Computed values

Calculations on a Cl atom (in CH3Cl2Si; bonded to Si; accepting an H bond from O) of reacted SiMeCl3 (split into CH3Cl2Si (on Hf and O) and Cl (on Hf)) on OH-terminated m-HfO2(-111) (terminal OH: 2.3 nm⁻², bridging OH: 2.3 nm⁻²) (at a coverage of 0.76/nm²) with PBEsol ΔSCF on r2SCAN+rVV10 geometries (remark: its lab check passed, but had no case like this; other products may be lower) yield a Cl 2p3/2 BE (vs. E_vac of the adsorbate-free surface, one-point calibration to experiment) of 205.15 eV.

With r2SCAN ΔSCF on r2SCAN+rVV10 geometries, we obtain for a Cl atom (in Cl4Ta; bonded to Ta, and to Cu of the surface; one of 3 alike) of the adsorbed product of the step TaCl5 → TaCl4* + Cl* on adsorbate-free Cu(111) (at a coverage of 1.14/nm²) (remark: its lab check passed, but had no case like this; the product may have lower forms) a BE(Cl 2p3/2) relative to the Fermi edge with single-line experimental calibration of 198.64 eV.

With r2SCAN ΔSCF on r2SCAN+rVV10 geometries, we obtain for a Cl atom (bonded to W; Cl-W 2.29 Å) of intact adsorbed WOCl4 on clean α-Al2O3(0001) (at a coverage of 0.73/nm²) (remark: its lab check passed, but had no case like this; partly dissociated, with a bond stretched by over 18%; at best metastable, as a reacted form is lower; a bond of the surface opens; less sure, as electrons probably drifted into a level that the hole pulls down) a Cl 2p3/2 BE (vs. E_vac of the adsorbate-free surface, one-point calibration to experiment) of 204.42 eV.

Calculations on a surface Cl atom (bonded to Al of the adsorbate; 0.9 Å above the adsorbate-free surface's top heavy atom) beside reacted Al(NMe2)3 (turned into C6H18AlClN3 (with Cl from the slab, on Si)) on silicon (100) surface in the 2×1 reconstruction with one chlorine atom bonded to each dimer atom (at a coverage of 0.85/nm²) with HSE06 ΔSCF on r2SCAN+rVV10 geometries (remark: its lab check passed, but had no case like this; other products may be lower) yield a Cl 2p3/2 BE (vs. E_vac of the adsorbate-free surface, one-point calibration to experiment) of 203.50 eV.

Calculations on a Cl atom (bonded to Mo) of intact adsorbed MoO2Cl2 on bare wurtzite ZnO(10-10) (coverage 0.75 per nm²) with r2SCAN ΔSCF on r2SCAN+rVV10 geometries (remark: its lab check passed, but had no case like this; partly dissociated, with a bond stretched by over 18%; at best metastable, as a reacted form is lower; less sure, as electrons probably drifted into a level that the hole pulls down) yield a Cl 2p3/2 BE (vs. E_vac of the adsorbate-free surface, one-point calibration to experiment) of 204.24 eV.

With PBEsol ΔSCF on r2SCAN+rVV10 geometries, we obtain for a Cl atom (bonded to Al; accepting an H bond from O) of intact adsorbed AlMe2Cl on α-quartz SiO2(10-10) with 7.6 vicinal OH/nm² (at a coverage of 0.76/nm²) (remark: its lab check passed, but had no case like this) a Cl 2p3/2 BE (vs. E_vac of the adsorbate-free surface, one-point calibration to experiment) of 204.40 eV.

Calculations on a Cl atom (bonded to W, and to Si of the surface; one of 2 alike) of intact adsorbed WCl5 on pristine (010) facet of Pnma NiSi (smallest lattice constant b) (at a coverage of 0.89/nm²) with PBEsol ΔSCF on r2SCAN+rVV10 geometries (remark: its lab check passed, but had no case like this; the thin slab distorts; the surface is metastable, as it has a lower form; at best metastable, as a reacted form is lower) yield a BE(Cl 2p3/2) relative to the Fermi edge with single-line experimental calibration of 199.17 eV.

Calculations on a Cl atom (bonded to Si and Co of the surface) of reacted MoOCl4 (split into Cl2MoO (on Co and Si), Cl (on Si) and Cl (on Co and Si)) on bare CoSi2(111), ending in a Si-Co-Si trilayer (coverage 0.91 per nm²) with PBEsol ΔSCF on r2SCAN+rVV10 geometries (remark: its lab check passed, but had no case like this; other products may be lower) yield a BE(Cl 2p3/2) relative to the Fermi edge with single-line experimental calibration of 198.91 eV.

Calculations on a Cl atom (in ClMoO2; bonded to Mo) of the adsorbed product of the step MoO2Cl2 → MoO2Cl* + Cl* on bare Ag(111) (coverage 0.87 per nm²) with r2SCAN ΔSCF on r2SCAN+rVV10 geometries (remark: its lab check passed, but had no case like this; the product may have lower forms) yield a BE(Cl 2p3/2) relative to the Fermi edge with single-line experimental calibration of 198.54 eV.

With r2SCAN ΔSCF on r2SCAN+rVV10 geometries, we obtain for a Cl atom (bonded to Si) of intact adsorbed Si2Cl6 on clean (100) facet of the cubic polymorph of TaN (distorted structure) (at a coverage of 0.65/nm²) (remark: its lab check passed, but had no case like this; the thin slab distorts; the surface is metastable, as it has a lower form; partly dissociated, with a bond stretched by over 18%; the slab is probably too thin, so it may be 0.4 eV off; a charge-transfer final state, so the main line may lie higher) a BE(Cl 2p3/2) relative to the Fermi edge with single-line experimental calibration of 199.84 eV.

With PBEsol ΔSCF on r2SCAN+rVV10 geometries, we obtain for a Cl atom (in Cl4W; bonded to W, and to 2 Ru of the surface; Cl-W 2.57 Å, Cl-surface Ru 2.51 to 2.62 Å) of reacted WCl6 (split into Cl4W (on O and Ru) and 2 × Cl (on Ru)) on Ru(0001)-(2×2) with 0.25 ML of O in hcp sites (at a coverage of 0.99/nm²) (remark: its lab check passed, but had no case like this; other products may be lower) a BE(Cl 2p3/2) relative to the Fermi edge with single-line experimental calibration of 199.05 eV.

With HSE06 ΔSCF on r2SCAN+rVV10 geometries, we obtain for a Cl atom (in Cl5Si2; bonded to Si; one of 5 alike) of the adsorbed product of the step O-H* + Si2Cl6 → O-Si(SiCl3)Cl2* + HCl (SiCl3 = trichlorosilyl) on AlN(10-10) slab with each top Al terminated by a single OH and each top N by a single H (at a coverage of 1.08/nm²) (remark: its lab check passed, but had no case like this; the surface is metastable, as it has a lower form; the product may have lower forms) a Cl 2p3/2 BE (vs. E_vac of the adsorbate-free surface, one-point calibration to experiment) of 204.84 eV.